Calculations on MgHg3Se4 in No. 6 with AM05 (remark: doubtful: it includes the strain energy of another functional's geometry) yield an E_form of -0.5 eV per atom.

With revPBE, we obtain for Li2TeO4 in No. 63 (remark: doubtful: it includes the strain energy of another functional's geometry) an E_form of -1.3 eV per atom.